Simulation summary

r2SCAN+rVV10 predicts that Mg,W co-doped antipolar orthorhombic Pbca Hf$_{0.5}$Zr$_{0.5}$O$_2$ with 6.25% Mg and 6.25% W on the cation sites (fully relaxed, single Hf$_{14}$Zr$_{14}$Mg$_2$W$_2$O$_{64}$ SQS) has an effective number of nearest neighbors of Mg of 6.4, an average bond length of Mg of 2.166 angstrom, an effective number of nearest neighbors of Hf of 6.8, an average bond length of Hf of 2.130 angstrom, an effective number of nearest neighbors of Zr of 6.7 and an average bond length of Zr of 2.141 angstrom.
optB88-vdW//rev-vdW-DF2 predicts that the reaction CHC* → CH* + C* on Ru/Si-terminated CsCl-type RuSi(110) precovered with 14.4 Si per nm² (slab area 0.97 × 10⁻¹⁴ cm² per cell) (remark: the same calculation in rev-vdW-DF2 missed its lab check on clean surfaces' barriers; an adsorbed state may be short-lived; the surface itself rearranges) has an activation barrier relative to the adsorbed reactant of 1.80 eV.
r2SCAN+rVV10 predicts that the reaction O-Ti(OiPr)3* → O-TiH(OiPr)2* + Me2C=O (β-hydride elimination; following O-H* + Ti(OiPr)4 → O-Ti(OiPr)3* + iPrOH; the grafted Ti is bonded to one O and one OH of the surface) on hydroxylated anatase TiO$_2$(001) with 4.7 terminal OH/nm² (slab model with a 1.28 nm² lateral cell) has a zero-point energy correction to the reaction energy to the separated products of -0.23 eV.
G0W0@ωB97X-D3(BJ)//ωB97X-D3(BJ) predicts that gaseous Ni(OH)(hfac) (name: (hexafluoroacetylacetonato)(hydroxo)nickel) (remark: not checked against measurements) has an ionisation energy of occupied level 7, counted from the highest, degenerate levels grouped of 11.5 eV, an ionisation energy of occupied level 8, counted from the highest, degenerate levels grouped of 11.5 eV, an ionisation energy of occupied level 9, counted from the highest, degenerate levels grouped of 11.9 eV, an ionisation energy of occupied level 10, counted from the highest, degenerate levels grouped of 12.3 eV, an ionisation energy of occupied level 11, counted from the highest, degenerate levels grouped of 12.4 eV and an ionisation energy of occupied level 12, counted from the highest, degenerate levels grouped of 12.9 eV.
rev-vdW-DF2 predicts that the surface reaction CH$_3$CHCH$_2$NCH$_3$* → CH$_3$CHCHNCH$_3$* + H* over θ-CuAl$_2$(101) (Al/Cu termination) (remark: this method missed its lab check; the surface itself rearranges) has an activation barrier relative to the adsorbed reactant of 1.11 eV.
r2SCAN+rVV10 gives (Zn, Ti) co-doped layered hexagonal AlN with 8.33% Zn and 8.33% Ti on the cation sites, layers held flat (epitaxially strained to the (0001) plane of the wurtzite phase at +1% biaxial strain, single Al$_{40}$Zn$_4$Ti$_4$N$_{48}$ SQS) an effective number of nearest neighbors of N of 3.7 and an average bond length of N of 1.865 angstrom.
r2SCAN predicts that Mg at the coincidence interface of Ir(111) with bcc Ta(110) (most stable site, solute coverage 1 per 0.77 nm², surface-cell ratio 6:5, rotation angle 19.5°, Ta strain 0.8% and -1.3%) (remark: an idealized interface, with no sites tried inside the Ta) has a d$_{min}$(Mg-Ir) at the Mg solute of 2.71 angstrom, a Bader charge of the magnesium solute of 1.64 e and a Mg solute Voronoi volume of 14.8 Å^3.
transition-state theory with Eckart tunneling on ωB97M-V//ωB97X-D3(BJ) gives the gas-phase reaction of the precursor Rh(hfac)(CO)$_2$ with the co-reactant Si$_2$H$_6$, giving Rh(SiH$_3$)$_2$(hfac)(CO)$_2$ by oxidative addition (hfac: hexafluoroacetylacetonate) (remark: this method missed its lab check on rates; may be far slower at low pressure) a common logarithm of the high-pressure limiting rate coefficient in cm³ molecule⁻¹ s⁻¹ at 100 °C of -24.5, a common logarithm of the high-pressure limiting rate coefficient in cm³ molecule⁻¹ s⁻¹ at 200 °C of -22.5, a common logarithm of the high-pressure limiting rate coefficient in cm³ molecule⁻¹ s⁻¹ at 300 °C of -21.1 and a common logarithm of the high-pressure limiting rate coefficient in cm³ molecule⁻¹ s⁻¹ at 400 °C of -20.1.
HSE06 on r2SCAN geometries predicts that a Ga atom (bonded to 4 O; 2.74 Å from the defect) at interstitial H (charge -1; as H on metal; nearest metals Ga at 1.7 Å, Ga at 1.8 Å, Ga at 2.7 Å, Ga at 2.9 Å and Zn at 3.2 Å) in In-Ga-Zn oxide (amorphous, 1:4:1 metal atomic ratio) (remark: such values missed their lab check; a learned potential made the glass; usually not the lowest form at this charge) has a ⁷¹Ga NMR quadrupolar coupling parameter C_Q of 19.9 MHz.
r2SCAN+rVV10 predicts that a surface O atom (bonded to 2 Zr, and to B of the adsorbate; level with the adsorbate-free surface's top heavy atom) beside intact adsorbed BF3 on bare monoclinic ZrO2(-111) (coverage 0.75 per nm²) has a shortest O-Zr bond distance of 2.09 angstrom, a distance from O to its farthest bonded Zr neighbor of 2.20 angstrom and a length of the O-B bond to the adsorbed species of 1.41 angstrom.
r2SCAN+rVV10 predicts that the reaction Si2H6(g) → SiH3* + SiH3* (dissociative adsorption; SiH3 goes to the Ga atom and SiH3 to the P atom) at the two atoms of one dimer (bare Ga and bare P) on clean GaP(001)-(2×4), heterodimer-terminated (simulation box cross-sectional area: 2.36 nm2) (remark: the path's product lies well above the lowest) has a newly formed Si–Ga bond distance in the final state of 2.61 angstrom and a newly formed Si–P bond distance in the final state of 2.23 angstrom.
RPBE//rev-vdW-DF2 gives the dissociation of adsorbed AlI$_3$ into adsorbed AlI$_2$ and I on the Cl-covered, Al-terminated Al$_3$Ta(110) surface (8.6 Cl nm⁻²) (slab area 1.4 × 10⁻¹⁴ cm² per cell) (remark: the layer has a lower arrangement that the search missed; the surface itself rearranges; counts from the reactant's rearranged layer; may include a further rebuilding of the surface) an E$_a$,app (from the gas-phase reactant) of 1.56 eV.
r2SCAN predicts that a Zn atom (bonded to 3 O; to 4 O without the defect; 1.69 Å from the defect) at an O vacancy with one H 2.7 Å away (charge -1; as H on metal; the missing O was bonded to 2 In and 1 Zn; the metals nearest to the vacant site are Zn at 1.7 Å, In at 1.7 Å, In at 2.3 Å, Zn at 3.2 Å and In at 3.3 Å) in amorphous InGaZnO4 of low density (5.53 g/cm³) (remark: not checked against measurements; a learned potential made the glass; metals trap two of the electrons, and in HSE06 such forms are almost never as stable as charge +1; without the cell's charged background, about 0.2 eV higher per unit of positive charge; with the core hole its sign may differ) has an initial-state contribution to the Zn 1s binding energy shift from the average over Zn atoms in the defect-free film of 0.67 eV and an initial-state Zn 1s core-level binding energy shift relative to the same atom in the defect-free structure of 0.63 eV.
r2SCAN gives vacancy-mediated Ag diffusion in purple gold in Fm-3m, #225 (substitutional on the Al site, paired with V_Al) (remark: not checked against measurements; activation energies built on it missed their lab check) a migration energy for three-dimensional diffusion of 1.04 eV and a maximum saddle-point energy of the dopant-moving jumps, with the lowest dopant–vacancy pair as zero of 0.68 eV.
HSE06 gives O_i near the a-HfO$_2$/a-InGaZnO$_4$ interface (a-HfO$_2$, 0.8 Å from interface 2, neighbours 1 Hf + 1 In + 1 O at q = 0, 3 Hf + 1 In at q = -2) (remark: one site in one model; not converged with the cell's size; this method missed its lab check) a (0/-2) charge transition level above the a-InGaZnO$_4$ VBM of 2.22 eV, an energy from the 0/-2 transition level up to the amorphous InGaZnO$_4$ CBM of 0.40 eV, a (0/-2) charge transition level above the a-HfO$_2$ VBM of 1.71 eV and an energy from the 0/-2 transition level up to the amorphous HfO$_2$ CBM of 3.84 eV.
r2SCAN on HSE06 geometries gives the $\mathrm{Si_{Hf}}$–$\mathrm{Si_{Hf}}$ pair in hafnon (hafnium orthosilicate) (charge +2, spin 1, about C1 symmetry, nucleus: O with 1 Si at 1.63 Å and 2 Hf at 2.12 to 2.33 Å, 4.45 Å from the atom with the most spin) an e²qQ/h for ¹⁷O of -2.35 MHz and a Voronoi spin population of the atom of 0.070 electrons.
HSE06-D3(BJ)//r2SCAN+rVV10 gives the etch step (*Si)SiF3 + F(g) → *Si• + SiF4(g) (F• breaking the last Si-Si back bond; once the site has reacted with 2 F2) on 2×1-reconstructed Si$_{0.5}$Ge$_{0.5}$(100) surface, one F per dimer atom (Si site, starting bond distances to F/F/F/Si = 1.56/1.58/1.59/2.34 Å, 1.22 nm² cell) (remark: this method missed its lab check on barriers; its electronic state is in doubt; no saddle was found; one random arrangement of the alloy; semilocal DFT tends to lower or remove radicals' barriers) an effective barrier including desorption, defined as the largest rise from any state to a later state of 0.46 eV.
r2SCAN+rVV10 gives a shorted capacitor of polar (Pca21) ZrO2 (001) between Mo(110) electrodes (8 cation planes thick, bcc Mo strained to fit the film, abrupt single-domain model, polarization counted from cubic fluorite, with 1/2 O removed and 1/2 N added for each outermost cation at its top interface, polarized away from the top interface, at the interface that the polarization points toward) (remark: not checked against measurements; the film reconstructed here) an interfacial O–Mo contact density (O in the film, Mo in the electrode) of 12.5 per nm², a shortest contact distance between film O and electrode Mo atoms of 2.10 angstrom, an average O(film)–Mo(electrode) contact distance of 2.18 angstrom, an interfacial Zr–Mo contact density (Zr in the film, Mo in the electrode) of 28.8 per nm², a shortest contact distance between film Zr and electrode Mo atoms of 2.79 angstrom and an average Zr(film)–Mo(electrode) contact distance of 3.24 angstrom.
HSE06 ΔSCF on r2SCAN+rVV10 geometries predicts that a C atom (bonded to H and 2 C; C-C 1.38 to 1.39 Å; one of 2 alike) of intact adsorbed pyridine on clean (10-10)-oriented GaN surface (1.01 nm⁻² coverage) (remark: its lab check passed, but had no case like this; less sure, as electrons probably drifted into a level that the hole pulls down) has a binding energy E$_b$ of the carbon 1s level with respect to the vacuum level of the surface without adsorbates (calibrated to one measured line) of 291.09 eV.
HSE06 predicts that a Ga vacancy near the interface of pseudomorphic Al0.25Ga0.75N on GaN(0001) (4.2 Å into the Al0.25Ga0.75N from interface 1, the Ga face, (0001), of GaN against Al0.25Ga0.75N, at a site bonded to 4 N) (remark: one site in one model) has a total spin magnetic moment (q = -1) of 2 μ_B, a shortest distance between N atoms on opposite sides of the vacancy, charge state -1 of 3.47 angstrom and a maximum on-site spin moment from Hirshfeld partitioning, on N, charge state -1 of 0.73 μ_B.
rev-vdW-DF2 gives the band of the symmetric Si-H stretch of SiH2 bonded to Cl and Ge (one mode per cell) at the reacting site after the step SiH3Cl(g) → SiH2Cl* + H* (at neighbouring atoms of two dimers in one row (bare Si and bare Ge)) on (2×1) reconstruction of clean Si(001) (computational cell 2.4 nm² in area) (remark: the product may have lower forms) an average bond length for the stretching mode of 1.494 angstrom.
HSE06 gives the C_Si–F complex near the interface between SiO$_2$ and the polar faces of 4H-SiC (4H-SiC(0001) Si-face/SiO$_2$, interface no. 1, 5.8 Å on the semiconductor side) (remark: one site in one model) a total spin magnetic moment (q = +1) of 0.00 μ_B.
r2SCAN on HSE06 geometries predicts that the $\mathrm{Tc_{Ge}}$ defect in rutile germania in P4$_2$/mnm, #136 (charge -1, spin 1, about D2h symmetry, nucleus: Tc with 6 O at 2.00 to 2.01 Å, part of the defect and with the most spin) (remark: transition-metal guests' couplings missed their lab check; the orbital term is left out, and may be large) has an isotropic ⁹⁹Tc hyperfine coupling a of -398 MHz and a ⁹⁹Tc dipolar hyperfine constant b (A∥ = a + 2b) of 64.8 MHz.
DD-PBE0 on HSE06 geometries gives the $\mathrm{Ir_{Si}}$ defect in beta-silicon nitride (charge -1, spin 1, about Cs symmetry, nucleus: N with 3 Si at 1.71 to 1.75 Å, 4.51 Å from the atom with the most spin, mean of 2 alike) (remark: the ground state is unsure) a ¹⁴N isotropic hyperfine coupling constant of 2.07 MHz, a ¹⁴N dipolar HFCC A$_{dip}$ (A∥ = A$_{iso}$ + 2A_dip) of 0.33 MHz, a ¹⁴N nuclear quadrupole coupling constant of -2.34 MHz and a Voronoi spin population of the atom of 0.011 electrons.